Simulation summary

S substituting for Co at the coincidence interface of Si-terminated CoSi2(111) with bcc Ta(110), most stable site, one solute atom per 1.22 nm², matched at 5:8 surface cells, rotated by 24.7°, Ta strained by 0.5% and -1.5%; DFT (r2SCAN) (remark: an idealized interface, with no sites tried inside the Ta); shortest S-Ta distance from the solute 2.36 Å; shortest S-Si distance from the solute 2.55 Å; Bader charge of the S solute -1.10 e; Voronoi volume of the S solute 16.7 Å³